r²SCAN+rVV10 on rescaled rev-vdW-DF2 geometries predicts that a layer of atomic N on the Si-terminated C49-TiSi2(021) surface (axes a < c < b, 4.9 N atoms/nm²) (remark: the same calculation in rev-vdW-DF2 missed its lab check on pure metals; the real surface would probably be partly covered by its own adatoms) has a mean E_ads per N from NH₃(g) with release of 3/2 H₂(g), negative for exothermic adsorption of -0.35 eV.